LaAgSn₂(P₂S₆)₂ (P1, triclinic)
functional: at 0 K, r²SCAN
max. clamped EO coefficient rij: 18.20 pm/V
clamped n³r along the optimal direction: 316.5 pm/V
maximum clamped n³r/ε (ε along the applied field): 12.35 pm/V

TiP₂O₆S (Fdd2, orthorhombic)
functional: at 0 K, r²SCAN+rVV10
max. clamped EO coefficient rij: 34.88 pm/V
maximum clamped electro-optic figure of merit n³r: 413.6 pm/V
clamped (n³r/ε)_max with ε along the field: 36.32 pm/V

NaNbO3 (R3c)
functional: at 0 K, r²SCAN
max. clamped EO coefficient rij: 41.03 pm/V
clamped n³r along the optimal direction: 418.9 pm/V
maximum clamped n³r/ε (ε along the applied field): 12.05 pm/V

LaAlN₂ (I4̄2d, tetragonal)
functional: at 0 K, r²SCAN
max. clamped EO coefficient rij: 5.34 pm/V
maximum clamped n³r/ε (ε along the applied field): 4.11 pm/V
clamped n³r along the optimal direction: 97.7 pm/V

AgAsS2 (Cc)
functional: at 0 K, r²SCAN+rVV10
max. clamped EO coefficient rij: 46.33 pm/V
maximum clamped electro-optic figure of merit n³r: 1989.5 pm/V
clamped (n³r/ε)_max with ε along the field: 85.68 pm/V

MoTeCl3O2F3 (Cm)
functional: at 0 K, r²SCAN+rVV10
max. clamped EO coefficient rij: 14.97 pm/V
maximum clamped electro-optic figure of merit n³r: 95.7 pm/V
clamped (n³r/ε)_max with ε along the field: 15.76 pm/V

LiBaInTe₂ (R3m, rhombohedral)
functional: at 0 K, r²SCAN
max. clamped EO coefficient rij: 9.56 pm/V
maximum clamped electro-optic figure of merit n³r: 149.5 pm/V
maximum clamped n³r/ε (ε along the applied field): 13.38 pm/V

BaSr₃Sb₄Se₈F₄ (P1, triclinic)
functional: at 0 K, r²SCAN+rVV10
max. clamped EO coefficient rij: 30.47 pm/V
maximum clamped electro-optic figure of merit n³r: 849.7 pm/V
clamped (n³r/ε)_max with ε along the field: 52.96 pm/V

NaVO₃ (R3̄, rhombohedral)
functional: at 0 K, the Pockels tensor
max. clamped EO coefficient rij: 0.00 pm/V
clamped (n³r/ε)_max with ε along the field: 0.00 pm/V
maximum clamped electro-optic figure of merit n³r: 0.00 pm/V

KNaSb2Se4 (P-1)
functional: at 0 K, the Pockels tensor
max. clamped EO coefficient rij: 0.00 pm/V
clamped (n³r/ε)_max with ε along the field: 0.00 pm/V
maximum clamped electro-optic figure of merit n³r: 0.00 pm/V

Na5Al(PO4)2F2 (P-3)
functional: at 0 K, the Pockels tensor
max. clamped EO coefficient rij: 0.00 pm/V
maximum clamped n³r/ε (ε along the applied field): 0.00 pm/V
clamped n³r along the optimal direction: 0.0 pm/V

ferroelectric LiNbO3 (R3c)
functional: at 0 K, r²SCAN
max. clamped EO coefficient rij: 27.03 pm/V
maximum clamped n³r/ε (ε along the applied field): 11.14 pm/V
clamped n³r along the optimal direction: 284.2 pm/V

NbVO₅ (P4, tetragonal)
functional: at 0 K, r²SCAN+rVV10
max. clamped EO coefficient rij: 14.67 pm/V
maximum clamped electro-optic figure of merit n³r: 142.1 pm/V
clamped (n³r/ε)_max with ε along the field: 14.16 pm/V

KVWO₆ (P2₁2₁2₁, orthorhombic)
functional: at 0 K, r²SCAN
max. clamped EO coefficient rij: 29.82 pm/V
maximum clamped n³r/ε (ε along the applied field): 6.53 pm/V
clamped n³r along the optimal direction: 291.8 pm/V

KTh₂Si₆N₁₁ (P4bm, tetragonal)
functional: at 0 K, r²SCAN
max. clamped EO coefficient rij: 4.10 pm/V
maximum clamped electro-optic figure of merit n³r: 45.4 pm/V
clamped (n³r/ε)_max with ε along the field: 3.23 pm/V

defect chalcopyrite ZnGa2Se4 (I-4)
functional: at 0 K, r²SCAN+rVV10
max. clamped EO coefficient rij: 3.66 pm/V
clamped n³r along the optimal direction: 65.6 pm/V
maximum clamped n³r/ε (ε along the applied field): 6.74 pm/V